Calculated properties

Co3CuAg2Sn2 [Pmm2]
functional: GGA-PBE
remark: doubtful: it includes the strain energy of another functional's geometry
energy of mixing ΔE_mix (reference states: Co3Cu3Sn2 and Co3Ag3Sn2, both in space group Pmm2): 29.88 meV per atom